Calculated properties

[r2SCAN+rVV10] Ti2Pd3AlBr2 [I-4m2], on the lattice of Ti2Pd3AlI2: density of states within about 0.2 eV of the Fermi level = 0.521 states/eV per atom, spin polarisation near the Fermi level = 15.93 %, largest spin moment on one atom = 0.856 μB
[GGA-PBE] barium iron tantalate [P4/mmm]: energy of formation = -2.59 eV/atom
[revTPSS] SnIn3Au4 [Pmm2], +1.5% biaxial strain in the (010) plane: calculated band gap = 0.00 eV
[GGA-PBEsol] ordered Hf0.4Ti0.6N [Immm], -1.5% biaxial strain in the (010) plane: lattice constant a = 3.021 Å, lattice constant b = 4.372 Å, lattice constant c = 15.07 Å, density = 9.523 g/cm³, mean distance to the nearest neighbour = 2.108 Å, shortest distance from Hf to its first shell of neighbours = 2.149 Å